Calculations on gaseous SiEtF (name: ethylfluorosilicon) with binary-encounter-Bethe (BEB) theory on Hartree-Fock orbitals with an ωB97M-V threshold (remark: not checked against measurements) yield a total electron-impact ionization cross section at 10 eV of 0.271 Å², a total electron-impact ionization cross section at 12 eV of 0.721 Å², a total electron-impact ionization cross section at 15 eV of 1.51 Å², a total electron-impact ionization cross section at 20 eV of 3.41 Å², a total electron-impact ionization cross section at 30 eV of 6.43 Å² and a total electron-impact ionization cross section at 50 eV of 8.92 Å².

Calculations on gaseous NbF4 (name: niobium tetrafluoride) with binary-encounter-Bethe (BEB) theory on Hartree-Fock orbitals with an ωB97M-V threshold (remark: not checked against measurements; Hartree-Fock's electronic state may differ from DFT's) yield a total electron-impact ionization cross section at 10 eV of 0.0465 Å², a total electron-impact ionization cross section at 12 eV of 0.152 Å², a total electron-impact ionization cross section at 15 eV of 0.293 Å², a total electron-impact ionization cross section at 20 eV of 0.782 Å², a total electron-impact ionization cross section at 30 eV of 2.94 Å² and a total electron-impact ionization cross section at 50 eV of 5.33 Å².